Calculated properties

* MnTi2Se6 in P-31m, element: Mg: r2SCAN+rVV10 calculated band gap once filled with Mg 0.00 eV
* titanium triselenide in P2_1/m, element: Mg: r2SCAN+rVV10 calculated band gap once filled with Mg 0.26 eV